DFT results

Ba<sub>2</sub>MgO<sub>3</sub> in Immm, #71 by PBEsol+D3(BJ) (remark: without LO-TO splitting) => highest optical phonon frequency at Γ 430 1/cm
Au<sub>2</sub>CuAl in Cmmm, #65 by DFT-PBEsol (remark: doubtful: it relaxed to a cell whose proportions differ from the given one's by over 8%; without LO-TO splitting) => highest optical phonon frequency at Γ 227 1/cm
Sc<sub>3</sub>Rh<sub>2</sub>Pt in P4/mmm, #123 by PET-MAD-S 1.6 (machine-learned potential) (remark: without LO-TO splitting) => highest optical phonon frequency at Γ 287 1/cm
InGa<sub>3</sub>P<sub>2</sub>As<sub>2</sub> in P3m1, #156 by DFT-r2SCAN (remark: without LO-TO splitting) => highest optical phonon frequency at Γ 367 1/cm
NbAg<sub>4</sub> in I4/m, #87, -3% equibiaxial strain in (001) by DFT-r2SCAN (remark: without LO-TO splitting) => highest optical phonon frequency at Γ 194 1/cm
Ga<sub>4</sub>BAs<sub>5</sub> in I-4, #82 by DFT-PBEsol (remark: without LO-TO splitting) => highest optical phonon frequency at Γ 567 1/cm
Al2PAs in P3m1, -2.4% biaxial strain in the (0001) plane by GFN1-xTB (tight binding) (remark: without LO-TO splitting) => highest optical phonon frequency at Γ 416 1/cm
YCo<sub>2</sub>P<sub>2</sub> in I4/mmm, #139, -2.4% equibiaxial strain in (100) by DFT-r2SCAN (remark: without LO-TO splitting) => highest optical phonon frequency at Γ 430 1/cm
Ba<sub>6</sub>MgZnSe<sub>8</sub> in R32, #155 by DFT-PBEsol (remark: without LO-TO splitting) => highest optical phonon frequency at Γ 366 1/cm
cubic KPN2 in Fd-3m by GAM (remark: without LO-TO splitting) => highest optical phonon frequency at Γ 1308 1/cm
CaPtGeSi2 in I4mm, on the lattice of CaNiGeSi2 by DFT-HSE06 (remark: without LO-TO splitting) => highest optical phonon frequency at Γ 403 1/cm
Sn<sub>2</sub>PbSi in P-6m2, #187, uniaxially strained by -1% along [0001] by DFT-HSE06 (remark: without LO-TO splitting) => highest optical phonon frequency at Γ 420 1/cm
ordered In<sub>0.5</sub>Al<sub>0.5</sub>P in I-42d, #122, +1.5% equibiaxial strain in (001) by DFT-r2SCAN (remark: without LO-TO splitting) => highest optical phonon frequency at Γ 429 1/cm
TaPt<sub>2</sub> in Cmcm, #63, uniaxially strained by +1.5% along [100] by DFT-r2SCAN (remark: without LO-TO splitting) => highest optical phonon frequency at Γ 174 1/cm
K2Li2TiSe4 in C222, +2.25% shear strain between [100] and [001] by DFT-PBEsol (remark: without LO-TO splitting) => highest optical phonon frequency at Γ 448 1/cm
MgHfCu<sub>4</sub> in F-43m, #216 by PET-MAD-S 1.6 (machine-learned potential) (remark: without LO-TO splitting) => highest optical phonon frequency at Γ 320 1/cm